Relaxed structures from a DFT study of the etch step (*GeH)(*Si)2Si(OH) + HBr(g) → (*GeH)(*Si)SiBr(OH) + *SiH (HBr breaking the Si-Si back bond) on Si0.5Ge0.5(100), with OH on each dimer's Si and H on its Ge, on alternate sides of the row

They can include metastable forms and reference structures, such as a clean host or a free molecule. Learned potentials proposed many of the starting structures, and made any amorphous part.

A slab (BrGe28H25O4Si28), relaxed in r2SCAN+rVV10 with the first 32 atoms held:
86
Lattice="11.0667 0 0 0 11.0667 0 0 0 25" pbc="T T F"
H 3.598 0.842 6.015
H 9.121 0.841 6.005
H 4.704 1.916 6.021
H 10.257 1.954 6.036
H 0.807 3.582 6.037
H 6.372 3.599 6.016
H 1.93 4.685 6.029
H 7.483 4.721 6.046
H 9.133 6.326 6.044
H 3.584 6.371 6
H 4.724 7.489 6.036
H 10.237 7.505 6.044
H 0.831 9.102 6.049
H 6.342 9.119 6.042
H 1.928 10.234 6.016
H 7.467 10.225 6.018
Ge 2.767 0 6.959
Ge 8.3 0 6.959
Si 0 2.767 6.959
Ge 5.533 2.767 6.959
Ge 2.767 5.533 6.959
Si 8.3 5.533 6.959
Si 0 8.3 6.959
Si 5.533 8.3 6.959
Si 1.383 1.383 8.343
Ge 6.917 1.383 8.343
Si 4.15 4.15 8.343
Ge 9.683 4.15 8.343
Si 1.383 6.917 8.343
Si 6.917 6.917 8.343
Ge 4.15 9.683 8.343
Ge 9.683 9.683 8.343
Si 2.722 2.809 9.674
Si 0.048 5.515 9.702
Ge 5.537 5.53 9.722
Ge 2.756 8.276 9.742
Si 8.256 8.305 9.687
Si 5.544 11.052 9.714
Ge 0.002 0.042 9.761
Ge 8.334 2.74 9.786
Ge 4.114 1.39 10.99
Ge 9.661 6.9 10.987
Si 1.366 4.131 11.133
Si 6.937 4.159 11.064
Si 1.399 9.697 11.061
Si 9.719 1.397 11.224
Ge 4.164 6.915 11.217
Ge 6.903 9.672 11.162
Ge 5.535 2.776 12.375
Si 8.285 5.538 12.365
Ge 11.058 8.313 12.37
Si 2.769 11.056 12.365
Ge 8.335 0.001 12.624
Si 0.033 2.768 12.575
Ge 2.727 5.492 12.612
Si 5.539 8.306 12.628
Si 1.46 1.307 13.824
Si 6.983 6.844 13.835
Si 4.088 9.763 13.836
Ge 6.83 1.431 13.939
Ge 9.64 4.231 13.864
Ge 1.284 6.966 13.941
Si 9.766 9.613 13.895
Ge 4.217 4.083 13.952
Si 0.517 10.586 15.034
Si 5 0.434 15.12
Ge 3.271 2.176 15.149
Si 6.045 5.092 15.12
Ge 8.798 7.785 15.106
Ge 2.27 8.864 15.114
Ge 7.765 3.331 15.154
Si 10.518 6.044 15.168
H 8.372 8.16 16.539
O 0.136 0.049 16.598
H 2.847 2.514 16.586
H 8.167 2.987 16.6
O 5.561 5.528 16.643
H 2.643 8.555 16.572
O 5.36 10.934 16.636
O 10.81 5.703 16.749
H 10.981 4.784 17.006
H 6.145 6.106 17.142
H 10.876 10.447 17.209
H 5.652 0.513 17.285
H 0.113 1.493 17.346
Br 0.045 2.688 18.213

A slab (BrGe28H25O4Si28), relaxed in r2SCAN+rVV10 with the first 32 atoms held:
86
Lattice="11.0667 0 0 0 11.0667 0 0 0 25" pbc="T T F"
H 3.598 0.842 6.015
H 9.121 0.841 6.005
H 4.704 1.916 6.021
H 10.257 1.954 6.036
H 0.807 3.582 6.037
H 6.372 3.599 6.016
H 1.93 4.685 6.029
H 7.483 4.721 6.046
H 9.133 6.326 6.044
H 3.584 6.371 6
H 4.724 7.489 6.036
H 10.237 7.505 6.044
H 0.831 9.102 6.049
H 6.342 9.119 6.042
H 1.928 10.234 6.016
H 7.467 10.225 6.018
Ge 2.767 0 6.959
Ge 8.3 0 6.959
Si 0 2.767 6.959
Ge 5.533 2.767 6.959
Ge 2.767 5.533 6.959
Si 8.3 5.533 6.959
Si 0 8.3 6.959
Si 5.533 8.3 6.959
Si 1.383 1.383 8.343
Ge 6.917 1.383 8.343
Si 4.15 4.15 8.343
Ge 9.683 4.15 8.343
Si 1.383 6.917 8.343
Si 6.917 6.917 8.343
Ge 4.15 9.683 8.343
Ge 9.683 9.683 8.343
Si 2.724 2.807 9.674
Si 0.048 5.515 9.703
Ge 5.539 5.528 9.722
Ge 2.756 8.277 9.741
Si 8.255 8.306 9.687
Si 5.546 11.051 9.715
Ge -0.001 0.043 9.761
Ge 8.334 2.739 9.786
Ge 4.118 1.389 10.99
Ge 9.658 6.902 10.986
Si 1.364 4.127 11.13
Si 6.937 4.157 11.067
Si 1.401 9.701 11.058
Si 9.714 1.395 11.228
Ge 4.17 6.919 11.215
Ge 6.904 9.672 11.166
Ge 5.54 2.769 12.38
Si 8.283 5.54 12.365
Ge 11.053 8.324 12.364
Si 2.773 11.056 12.362
Ge 8.33 0.001 12.637
Si 0.031 2.765 12.574
Ge 2.737 5.487 12.597
Si 5.541 8.31 12.635
Si 1.46 1.301 13.817
Si 6.984 6.843 13.841
Si 4.098 9.779 13.839
Ge 4.217 4.08 13.945
Ge 9.631 4.225 13.858
Ge 1.296 6.972 13.908
Si 9.763 9.609 13.91
Ge 6.828 1.432 13.962
Si 0.519 10.585 15.04
Ge 3.251 2.188 15.148
Si 6.039 5.09 15.123
Si 10.551 6.022 15.134
Ge 8.814 7.762 15.114
Ge 2.276 8.861 15.096
Si 4.994 0.459 15.15
Ge 7.769 3.334 15.17
H 2.646 8.515 16.549
O 0.179 0.023 16.621
H 2.807 2.559 16.569
H 8.186 2.994 16.61
O 5.533 5.536 16.637
H 8.396 8.135 16.551
O 5.443 0.03 16.68
O 10.909 5.501 16.664
H 10.445 10.739 17.024
H 0.538 5.963 17.138
H 6.146 6.046 17.173
H 4.715 10.987 17.309
H 1.447 0.048 17.719
Br 2.559 0.01 18.683

A slab (BrGe28H25O4Si28), relaxed in r2SCAN+rVV10 with the first 32 atoms held:
86
Lattice="11.0667 0 0 0 11.0667 0 0 0 25" pbc="T T F"
H 3.598 0.842 6.015
H 9.121 0.841 6.005
H 4.704 1.916 6.021
H 10.257 1.954 6.036
H 0.807 3.582 6.037
H 6.372 3.599 6.016
H 1.93 4.685 6.029
H 7.483 4.721 6.046
H 9.133 6.326 6.044
H 3.584 6.371 6
H 4.724 7.489 6.036
H 10.237 7.505 6.044
H 0.831 9.102 6.049
H 6.342 9.119 6.042
H 1.928 10.234 6.016
H 7.467 10.225 6.018
Ge 2.767 0 6.959
Ge 8.3 0 6.959
Si 0 2.767 6.959
Ge 5.533 2.767 6.959
Ge 2.767 5.533 6.959
Si 8.3 5.533 6.959
Si 0 8.3 6.959
Si 5.533 8.3 6.959
Si 1.383 1.383 8.343
Ge 6.917 1.383 8.343
Si 4.15 4.15 8.343
Ge 9.683 4.15 8.343
Si 1.383 6.917 8.343
Si 6.917 6.917 8.343
Ge 4.15 9.683 8.343
Ge 9.683 9.683 8.343
Si 2.723 2.808 9.674
Si 0.047 5.516 9.702
Ge 5.539 5.529 9.721
Ge 2.756 8.275 9.742
Si 8.255 8.306 9.688
Si 5.545 11.051 9.714
Ge 0.001 0.043 9.76
Ge 8.334 2.738 9.787
Ge 4.115 1.388 10.989
Ge 9.66 6.902 10.989
Si 1.363 4.13 11.13
Si 6.936 4.158 11.065
Si 1.401 9.701 11.058
Si 9.717 1.394 11.226
Ge 4.169 6.916 11.216
Ge 6.902 9.672 11.165
Ge 5.532 2.776 12.375
Si 8.283 5.539 12.366
Ge 11.05 8.33 12.365
Si 2.772 11.055 12.363
Si 0.038 2.761 12.573
Ge 2.735 5.488 12.602
Si 5.539 8.308 12.635
Ge 8.333 11.063 12.632
Si 1.458 1.294 13.819
Si 6.981 6.84 13.841
Si 4.083 9.763 13.843
Ge 6.825 1.431 13.94
Ge 9.633 4.217 13.857
Ge 1.305 6.989 13.909
Si 9.769 9.616 13.912
Ge 4.21 4.076 13.954
Si 4.993 0.439 15.127
Si 6.036 5.087 15.121
Si 10.55 6.033 15.105
Ge 8.808 7.769 15.109
Ge 2.251 8.887 15.122
Si 0.49 10.619 15.079
Ge 3.252 2.175 15.154
Ge 7.76 3.329 15.16
O 0.142 0.138 16.586
H 2.819 2.522 16.586
H 8.167 2.985 16.602
O 5.54 5.522 16.642
H 8.4 8.123 16.554
H 2.645 8.52 16.564
O 5.365 10.934 16.638
O 10.953 5.526 16.653
H 0.603 6 17.086
H 10.575 10.734 17.132
H 6.151 6.044 17.17
H 5.668 0.509 17.286
H 10.578 4.102 17.771
Br 10.413 3.137 18.831

A slab (BrGe28H25O4Si28), relaxed in r2SCAN+rVV10 with the first 32 atoms held:
86
Lattice="11.0667 0 0 0 11.0667 0 0 0 25" pbc="T T F"
H 3.598 0.842 6.015
H 9.121 0.841 6.005
H 4.704 1.916 6.021
H 10.257 1.954 6.036
H 0.807 3.582 6.037
H 6.372 3.599 6.016
H 1.93 4.685 6.029
H 7.483 4.721 6.046
H 9.133 6.326 6.044
H 3.584 6.371 6
H 4.724 7.489 6.036
H 10.237 7.505 6.044
H 0.831 9.102 6.049
H 6.342 9.119 6.042
H 1.928 10.234 6.016
H 7.467 10.225 6.018
Ge 2.767 0 6.959
Ge 8.3 0 6.959
Si 0 2.767 6.959
Ge 5.533 2.767 6.959
Ge 2.767 5.533 6.959
Si 8.3 5.533 6.959
Si 0 8.3 6.959
Si 5.533 8.3 6.959
Si 1.383 1.383 8.343
Ge 6.917 1.383 8.343
Si 4.15 4.15 8.343
Ge 9.683 4.15 8.343
Si 1.383 6.917 8.343
Si 6.917 6.917 8.343
Ge 4.15 9.683 8.343
Ge 9.683 9.683 8.343
Si 2.722 2.809 9.675
Si 0.048 5.514 9.702
Ge 5.537 5.529 9.722
Ge 2.756 8.276 9.741
Si 8.256 8.305 9.687
Si 5.543 11.052 9.714
Ge 0.002 0.041 9.761
Ge 8.335 2.74 9.785
Ge 4.113 1.389 10.991
Ge 9.66 6.899 10.986
Si 1.366 4.132 11.133
Si 6.937 4.159 11.064
Si 1.399 9.696 11.061
Si 9.719 1.398 11.223
Ge 4.164 6.915 11.217
Ge 6.902 9.672 11.161
Ge 5.537 2.775 12.374
Si 8.284 5.538 12.365
Ge 11.061 8.309 12.367
Si 2.768 11.055 12.367
Ge 8.334 0.002 12.621
Si 0.033 2.769 12.575
Ge 2.728 5.493 12.613
Si 5.538 8.307 12.629
Si 1.46 1.308 13.827
Si 6.983 6.845 13.836
Si 4.086 9.762 13.839
Ge 6.832 1.431 13.94
Ge 4.219 4.083 13.95
Ge 9.64 4.232 13.864
Ge 1.286 6.968 13.946
Si 9.767 9.611 13.886
Si 0.507 10.59 15.032
Si 5 0.435 15.12
Ge 3.274 2.178 15.149
Si 6.046 5.09 15.121
Ge 8.799 7.788 15.104
Ge 2.266 8.869 15.121
Ge 7.768 3.331 15.155
Si 10.517 6.044 15.168
H 8.376 8.167 16.538
O 0.094 0.05 16.59
H 2.855 2.515 16.587
H 8.171 2.989 16.601
O 5.558 5.522 16.644
H 2.641 8.559 16.577
O 5.358 10.938 16.639
O 10.794 5.704 16.752
H 10.991 4.79 17.005
H 10.67 10.492 17.134
H 6.145 6.091 17.15
H 5.587 0.525 17.305
H 0.126 1.491 17.345
Br 0.099 2.689 18.212

A slab (BrGe28H25O4Si28), relaxed in r2SCAN+rVV10 with the first 32 atoms held:
86
Lattice="11.0667 0 0 0 11.0667 0 0 0 25" pbc="T T F"
H 3.598 0.842 6.015
H 9.121 0.841 6.005
H 4.704 1.916 6.021
H 10.257 1.954 6.036
H 0.807 3.582 6.037
H 6.372 3.599 6.016
H 1.93 4.685 6.029
H 7.483 4.721 6.046
H 9.133 6.326 6.044
H 3.584 6.371 6
H 4.724 7.489 6.036
H 10.237 7.505 6.044
H 0.831 9.102 6.049
H 6.342 9.119 6.042
H 1.928 10.234 6.016
H 7.467 10.225 6.018
Ge 2.767 0 6.959
Ge 8.3 0 6.959
Si 0 2.767 6.959
Ge 5.533 2.767 6.959
Ge 2.767 5.533 6.959
Si 8.3 5.533 6.959
Si 0 8.3 6.959
Si 5.533 8.3 6.959
Si 1.383 1.383 8.343
Ge 6.917 1.383 8.343
Si 4.15 4.15 8.343
Ge 9.683 4.15 8.343
Si 1.383 6.917 8.343
Si 6.917 6.917 8.343
Ge 4.15 9.683 8.343
Ge 9.683 9.683 8.343
Si 2.728 2.804 9.667
Si 0.037 5.54 9.694
Ge 5.535 5.53 9.72
Ge 2.74 8.28 9.741
Si 8.262 8.305 9.7
Si 5.567 11.043 9.721
Ge 11.063 0.041 9.761
Ge 8.335 2.725 9.785
Ge 4.132 1.382 10.976
Si 6.937 4.147 11.049
Ge 9.671 6.921 11.02
Si 1.368 4.16 11.084
Si 1.378 9.695 11.068
Si 9.722 1.389 11.236
Ge 4.153 6.923 11.205
Ge 6.936 9.677 11.202
Si 8.275 5.524 12.348
Si 2.767 11.057 12.333
Ge 5.542 2.765 12.37
Ge 11.061 8.339 12.438
Si 0.033 2.825 12.505
Ge 2.729 5.478 12.59
Si 5.511 8.316 12.621
Ge 8.386 11.061 12.717
Si 1.488 1.397 13.693
Ge 9.62 4.208 13.849
Si 6.906 6.789 13.782
Si 4.053 9.778 13.834
Ge 4.194 4.051 13.937
Ge 1.29 6.925 13.94
Ge 6.817 1.425 13.958
Si 9.761 9.54 14.054
H 0.543 0.463 14.375
Si 4.968 0.441 15.128
Ge 3.223 2.172 15.144
Si 6.004 5.065 15.102
Si 10.495 5.999 15.142
Ge 8.691 7.663 15.072
Ge 7.749 3.328 15.16
Ge 2.4 8.709 15.201
Si 0.291 9.734 15.853
H 8.234 7.994 16.512
H 3.008 8.188 16.512
H 2.774 2.55 16.559
H 8.162 3 16.605
O 5.536 5.541 16.619
O 5.329 10.927 16.639
O 10.849 5.531 16.686
O 10.995 8.539 16.97
Br 0.12 0.525 17.13
H 6.083 6.203 17.051
H 0.12 6.262 17.219
H 5.698 0.484 17.269
H 10.239 8.727 17.538

A slab (BrGe28H25O4Si28), relaxed in r2SCAN+rVV10 with the first 32 atoms held:
86
Lattice="11.0667 0 0 0 11.0667 0 0 0 25" pbc="T T F"
H 3.598 0.842 6.015
H 9.121 0.841 6.005
H 4.704 1.916 6.021
H 10.257 1.954 6.036
H 0.807 3.582 6.037
H 6.372 3.599 6.016
H 1.93 4.685 6.029
H 7.483 4.721 6.046
H 9.133 6.326 6.044
H 3.584 6.371 6
H 4.724 7.489 6.036
H 10.237 7.505 6.044
H 0.831 9.102 6.049
H 6.342 9.119 6.042
H 1.928 10.234 6.016
H 7.467 10.225 6.018
Ge 2.767 0 6.959
Ge 8.3 0 6.959
Si 0 2.767 6.959
Ge 5.533 2.767 6.959
Ge 2.767 5.533 6.959
Si 8.3 5.533 6.959
Si 0 8.3 6.959
Si 5.533 8.3 6.959
Si 1.383 1.383 8.343
Ge 6.917 1.383 8.343
Si 4.15 4.15 8.343
Ge 9.683 4.15 8.343
Si 1.383 6.917 8.343
Si 6.917 6.917 8.343
Ge 4.15 9.683 8.343
Ge 9.683 9.683 8.343
Si 2.729 2.805 9.666
Si 0.037 5.542 9.693
Ge 5.532 5.531 9.72
Ge 2.739 8.281 9.743
Si 8.264 8.306 9.699
Si 5.569 11.042 9.721
Ge 11.064 0.037 9.762
Ge 8.336 2.722 9.784
Ge 4.131 1.381 10.976
Si 6.935 4.146 11.043
Ge 9.671 6.924 11.02
Si 1.369 4.164 11.08
Si 1.376 9.691 11.077
Si 9.723 1.385 11.236
Ge 4.152 6.924 11.208
Ge 6.94 9.676 11.202
Si 8.264 5.533 12.338
Si 2.764 11.059 12.334
Ge 5.544 2.765 12.367
Si 0.034 2.827 12.495
Ge 11.057 8.334 12.453
Ge 2.727 5.478 12.593
Si 5.52 8.312 12.62
Ge 8.392 11.056 12.724
Si 1.485 1.405 13.692
Ge 9.627 4.229 13.821
Si 6.917 6.794 13.791
Si 4.069 9.786 13.825
Ge 4.204 4.06 13.935
Ge 6.819 1.422 13.958
Ge 1.295 6.926 13.957
Si 9.748 9.524 14.072
H 0.528 0.486 14.373
Si 4.967 0.448 15.13
Ge 3.226 2.182 15.136
Ge 7.767 3.328 15.142
Si 6.033 5.055 15.107
Ge 8.679 7.658 15.121
Si 10.498 6.005 15.154
Ge 2.4 8.739 15.182
Si 0.288 9.744 15.852
H 8.188 7.99 16.533
H 3.001 8.212 16.506
H 2.786 2.565 16.553
H 8.186 3.017 16.594
O 5.311 10.924 16.639
O 5.74 5.459 16.688
O 10.969 5.531 16.673
H 5.158 6.207 16.847
O 10.841 8.556 16.885
H 10.443 4.842 17.089
Br 0.278 0.522 17.162
H 5.75 0.449 17.256
H 0.391 8.175 17.517

A slab (BrGe28H25O4Si28), relaxed in r2SCAN+rVV10 with the first 32 atoms held:
86
Lattice="11.0667 0 0 0 11.0667 0 0 0 25" pbc="T T F"
H 3.598 0.842 6.015
H 9.121 0.841 6.005
H 4.704 1.916 6.021
H 10.257 1.954 6.036
H 0.807 3.582 6.037
H 6.372 3.599 6.016
H 1.93 4.685 6.029
H 7.483 4.721 6.046
H 9.133 6.326 6.044
H 3.584 6.371 6
H 4.724 7.489 6.036
H 10.237 7.505 6.044
H 0.831 9.102 6.049
H 6.342 9.119 6.042
H 1.928 10.234 6.016
H 7.467 10.225 6.018
Ge 2.767 0 6.959
Ge 8.3 0 6.959
Si 0 2.767 6.959
Ge 5.533 2.767 6.959
Ge 2.767 5.533 6.959
Si 8.3 5.533 6.959
Si 0 8.3 6.959
Si 5.533 8.3 6.959
Si 1.383 1.383 8.343
Ge 6.917 1.383 8.343
Si 4.15 4.15 8.343
Ge 9.683 4.15 8.343
Si 1.383 6.917 8.343
Si 6.917 6.917 8.343
Ge 4.15 9.683 8.343
Ge 9.683 9.683 8.343
Si 2.729 2.806 9.667
Si 0.037 5.541 9.694
Ge 5.531 5.532 9.72
Ge 2.741 8.279 9.743
Si 8.264 8.306 9.699
Si 5.567 11.043 9.72
Ge 11.065 0.035 9.762
Ge 8.335 2.725 9.785
Ge 4.131 1.383 10.975
Si 6.933 4.148 11.045
Ge 9.673 6.924 11.02
Si 1.371 4.164 11.083
Si 1.377 9.687 11.076
Si 9.722 1.385 11.232
Ge 4.153 6.924 11.211
Ge 6.937 9.676 11.2
Si 8.26 5.538 12.339
Si 2.764 11.06 12.331
Ge 5.544 2.765 12.37
Si 0.031 2.826 12.493
Ge 0 8.324 12.454
Ge 2.727 5.48 12.599
Si 5.518 8.316 12.625
Ge 8.389 11.055 12.715
Si 1.486 1.405 13.689
Ge 9.623 4.229 13.813
Si 6.913 6.796 13.803
Si 4.059 9.786 13.825
Ge 4.207 4.061 13.939
Ge 6.821 1.42 13.957
Ge 1.296 6.92 13.978
Si 9.761 9.535 14.054
H 0.538 0.479 14.376
Si 4.965 0.446 15.128
Ge 3.226 2.181 15.136
Ge 7.772 3.322 15.142
Si 6.038 5.05 15.118
Ge 8.7 7.666 15.099
Si 10.492 5.989 15.17
Ge 2.406 8.733 15.199
Si 0.289 9.751 15.848
H 8.244 8.01 16.53
H 3.027 8.228 16.514
H 2.778 2.55 16.556
H 8.199 3.013 16.591
O 5.307 10.928 16.64
O 5.753 5.442 16.702
O 10.827 5.49 16.711
H 10.622 4.574 16.916
H 5.179 6.194 16.877
O 11.04 8.537 16.927
Br 0.108 0.546 17.129
H 5.648 0.485 17.286
H 10.274 8.604 17.504

A slab (BrGe28H25O4Si28), relaxed in r2SCAN+rVV10 with the first 32 atoms held:
86
Lattice="11.0667 0 0 0 11.0667 0 0 0 25" pbc="T T F"
H 3.598 0.842 6.015
H 9.121 0.841 6.006
H 4.704 1.916 6.021
H 10.257 1.954 6.036
H 0.807 3.582 6.037
H 6.372 3.599 6.017
H 1.93 4.685 6.029
H 7.483 4.721 6.046
H 9.133 6.326 6.044
H 3.584 6.371 6
H 4.724 7.488 6.036
H 10.237 7.505 6.044
H 0.831 9.102 6.049
H 6.342 9.119 6.042
H 1.928 10.234 6.017
H 7.467 10.225 6.018
Ge 2.767 0 6.959
Ge 8.3 0 6.959
Si 0 2.767 6.959
Ge 5.533 2.767 6.959
Ge 2.767 5.533 6.959
Si 8.3 5.533 6.959
Si 0 8.3 6.959
Si 5.533 8.3 6.959
Si 1.383 1.383 8.343
Ge 6.917 1.383 8.343
Si 4.15 4.15 8.343
Ge 9.683 4.15 8.343
Si 1.383 6.917 8.343
Si 6.917 6.917 8.343
Ge 4.15 9.683 8.343
Ge 9.683 9.683 8.343
Si 2.728 2.804 9.667
Si 0.037 5.541 9.694
Ge 5.535 5.53 9.72
Ge 2.74 8.279 9.742
Si 8.262 8.305 9.701
Si 5.568 11.043 9.721
Ge 11.062 0.04 9.761
Ge 8.334 2.724 9.785
Ge 4.131 1.382 10.977
Si 6.937 4.147 11.049
Ge 9.671 6.922 11.021
Si 1.368 4.161 11.083
Si 1.378 9.694 11.069
Si 9.721 1.388 11.236
Ge 4.154 6.923 11.206
Ge 6.937 9.677 11.203
Si 8.274 5.525 12.348
Si 2.766 11.056 12.333
Ge 5.543 2.764 12.371
Ge 11.06 8.338 12.44
Si 0.032 2.826 12.503
Ge 2.729 5.478 12.589
Si 5.511 8.316 12.622
Ge 8.386 11.061 12.72
Si 1.485 1.397 13.691
Ge 9.62 4.208 13.847
Si 6.907 6.79 13.784
Si 4.053 9.778 13.835
Ge 4.194 4.053 13.937
Ge 1.29 6.925 13.942
Ge 6.815 1.423 13.961
Si 9.762 9.54 14.056
H 0.539 0.467 14.374
Si 4.962 0.444 15.129
Ge 3.219 2.175 15.141
Si 6.006 5.064 15.101
Si 10.493 5.998 15.143
Ge 8.692 7.664 15.074
Ge 7.749 3.328 15.159
Ge 2.4 8.708 15.201
Si 0.293 9.732 15.855
H 8.235 7.991 16.515
H 3.009 8.187 16.512
H 2.77 2.551 16.557
H 8.162 3.004 16.606
O 5.538 5.536 16.62
O 5.312 10.934 16.644
O 10.843 5.527 16.686
O 10.997 8.538 16.973
Br 0.128 0.522 17.133
H 6.106 6.167 17.07
H 0.113 6.255 17.222
H 5.64 0.503 17.286
H 10.261 8.742 17.56
